Calculated properties

## Fe2PtPd (P4/mmm, #123)
DFT (PBEsol) results
cell parameter a: 3.793 Å
unit cell dimension c: 3.694 Å
density: 12.91 g/cc
mean NN distance: 2.647 Å
smallest first-neighbour distance of platinum: 2.647 Å
maximum distance from Pt to its first-shell neighbors: 2.682 Å